First-principles data

Compound; Space group; System; Functional; Substitution energy [eV]
CuAlTe2; I-42d; Ga substituting for Al, 1 in 8; SevenNet-l3i5 (machine-learned potential); 0.3
zinc-blende Si0.5Ge0.5; -; substitutional tin impurity at the silicon site, sublattice concentration 1/16; SevenNet-0 (machine-learned potential); 0.2